Calculated properties

TlCu₃Se₂ [P3̄m1]
functional: AFQMC on cohesion (with the RPA's size correction)
auxiliary-field QMC cohesive energy E_coh: 3.28 eV per atom
fraction of the cohesive energy due to electron correlation: 55 %

LaC9 [P-3m1]
functional: r2SCAN+rVV10
cell volume per atom: 10.4 Å^3/atom

ScCo₅ [Cmmm]
functional: DFT-r2SCAN
ΔE_f: -0.10 eV per atom

MnNi₂ [Pnma]
functional: DFT-r2SCAN
remark: the magnetic order is undecided
maximum local moment m_max: 3.57 Bohr magnetons
net magnetization: 1.70 T
magnitude of the spin polarization at the Fermi level: 54 %
energy advantage of parallel spin alignment over the best alternative arrangement: 0.3 meV per magnetic atom

CoCrO(AsO₄) [C2/c]
functional: a study of an altermagnet's splitting in HSE06 (with r2SCAN's k-mesh correction)
average altermagnetic splitting ⟨ΔE⟩ from HSE06: 0.086 eV

CsAg₂F₇ [Pbcn]
functional: DFT-r2SCAN
remark: the crystal is unstable
F₂ release energy: -0.34 eV per molecule

BiMg₂VO₆ [Cmcm]
functional: DFT-HSE06
theoretical bandgap energy: 4.69 eV

SrSiN₂ [I4̄2d]
functional: DFT-r2SCAN
volumetric mass density: 4.54 g/cc
atomization energy per atom: 5.34 eV per atom